- Mo2Ru2CN (Pm): PBEsol B0 325 GPa
- AuZn2AlTe4 (I-42m), on the lattice of AgZn2AlTe4: r2SCAN (remark: without LO-TO splitting) top zone-centre optical mode 306 cm⁻¹
- FeNi2Ag (R-3m): r2SCAN-L (remark: doubtful: it includes the strain energy of another functional's geometry) E_f 0.2 eV per atom
- Ni3In (Pm-3m), +2.4% uniaxial strain along [001]: PBEsol total magnetic moment per atom 0.2 Bohr magnetons per atom
- LuZrGe (P4/nmm), on the lattice of ScZrGe: r2SCAN electrical resistivity at 300 K 43 μΩ-cm
- Ba2Mn2FeCoP4 (C222): HSEsol+SOC average volume per atom 17 Å^3/atom
- HfTaMo4 (Cmmm): r2SCAN crystallographic density Dx 12.28 g/cc, average nearest-neighbor distance ⟨dNN⟩ 2.743 Å, lattice parameter a 4.522 Å, b 9.826 Å, length of lattice vector c 4.523 Å, ⟨dNN⟩ (Hf site, 8-fold coordination) 2.841 Å
- CsCl-type PdLi: PBEsol average DOS within approximately ±0.2 eV of the Fermi level 0.364 states/eV per atom, average electron speed at the Fermi level 7.165 10⁵ m/s
- Cu5In (P-62m): AM05 E_f 0.0 eV per atom
- Na3Ta2NbO9 (Cmmm): r2SCANh calculated minimum direct energy gap 3.564 eV
- BaSr2ZrAl2O9 (P-3m1), under biaxial strain of +1% in the (0001) plane: PET-OMat-S (machine-learned potential) average volume per atom 13 Å^3/atom
- ordered Mg0.2Hg0.8O (I4/m): LDA (remark: doubtful: it includes the strain energy of another functional's geometry) E_f -0.9 eV per atom
- Na4GaI5 (I4/m): PBEsol minimum optical phonon frequency ω_min at the Γ point (imaginary modes negative) 32.05 cm⁻¹, average ε∞ 4.356, direction-averaged n(0) 2.087, Δn (ne − no) 0.129
- InAl2BAs4 (P3m1): PBEsol (remark: without LO-TO splitting) top zone-centre optical mode 606 cm⁻¹
- Cs2ThBr2I4 (C2/m): PBEsol average volume per atom 44 Å^3/atom
- ordered In0.25Ga0.25Al0.5P (Amm2): LDA average volume per atom 21 Å^3/atom
- AuSnSb2 (Cmmm): PET-OMat-S (machine-learned potential) isotropic shear modulus μ (Hill approximation) 12.38 GPa, Young's modulus (Voigt–Reuss–Hill average) 34.50 GPa, Poisson's ratio (Voigt–Reuss–Hill average) 0.393, longitudinal wave velocity of the polycrystalline aggregate 2.845 km/s, vt (polycrystal) 1.193 km/s, θD^el 134.4 K
- ScAlRh2 (Fm-3m): rev-vdW-DF2 E_f -1.1 eV per atom
- Zr3CoNi2Al3 (P-62m): HSE06 calculated band-gap energy 0.0 eV
- ordered RbNa0.5Li0.5S (P-4m2): PBEsol crystallographic density Dx 2.897 g/cc, average nearest-neighbor distance ⟨dNN⟩ 2.918 Å, lattice parameter a 4.544 Å, length of lattice vector c 7.358 Å, ⟨dNN⟩ (Rb site, 9-fold coordination) 3.400 Å
- ordered Si0.5Ge0.125Sn0.375 (Pmm2), under 0.5 GPa pressure: HSE06 calculated band-gap energy 0.4 eV
- ordered NaGaS0.5Se1.5 (C2): PBEsol B0 30 GPa
- CaAg4P2 (Cmmm), (001) biaxial strain, ε∥ = +1.6%, ε⊥ = 0: r2SCAN average DOS within approximately ±0.2 eV of the Fermi level 0.253 states/eV per atom, E(ε) − E(0) 5.544 meV per atom, mean in-plane stress (negative in compression) 2.883 GPa
- Cs2MgH4 (I4/mmm): PBEsol (remark: without LO-TO splitting) top zone-centre optical mode 1031 cm⁻¹
- CaMnSi2O6 (R-3), under uniaxial strain of -1% in the [11-20] direction: rigid-ion Morse (force field) (remark: without LO-TO splitting) top zone-centre optical mode 923 cm⁻¹
- Mg2RhAl3 (R-3m): LDA average DOS within approximately ±0.2 eV of the Fermi level 0.333 states/eV per atom
- Cu2InBSe4 (I-4): MS2 (remark: doubtful: it includes the strain energy of another functional's geometry) mixing enthalpy with respect to I-42d CuInSe2 and I-42d CuBSe2 27.01 meV per atom
- K2HgCl4 (C2/m): r2SCAN+D3(BJ)-ATM average ε∞ 2.874, direction-averaged n(0) 1.695
- NaTlSe2 (P-6m2): r2SCAN average volume per atom 29 Å^3/atom
- Ag2ZnTiS2Te2 (Fmm2): TASK calculated minimum direct energy gap 0.776 eV
- Hg2SiSe3S (P1): r2SCAN E_f -0.4 eV per atom
- Ag2ZnPbS4 (I-4), -1.5% biaxial strain in the (001) plane, other dimensions held: PET-OMat-S (machine-learned potential) minimum optical phonon frequency ω_min at the Γ point (imaginary modes negative) 28.18 cm⁻¹